Calculated properties

In₂N₄ScY(100) surface (I4̄m2), slab thickness = 4.7 Å / HSE06 / calculated energy gap 1.83 eV
Au₈Sn(001) surface (I4/mmm), slab thickness = 8.2 Å / LDA / calculated energy gap 0.00 eV
Ru2NiGeSi2 (P4/mmm) / BEEF-vdW / calculated energy gap 0.00 eV
Cd₂HgMgSe₄ (I4̄2m) / GW (G0W0@PBE) / calculated energy gap 1.49 eV
YSi₂ (yttrium disilicide), film with its surfaces parallel to the (110) planes, film thickness ~8 Å / HSE06 / calculated energy gap 0.00 eV
HfS₈TiZr₂ (C2) / HSE06+D3 / calculated energy gap 1.46 eV
Fe₂NiPd(100) surface (I4/mmm), slab thickness = 9.0 Å / HSEsol / calculated energy gap 0.00 eV
CdF₂ (cadmium difluoride) (P4₂/mnm), (110) face, slab thickness = 14.5 Å / HSE06 / calculated energy gap 4.47 eV [measured: bulk CdF2 (Fm-3m): band gap = 8.0 eV (approximate)]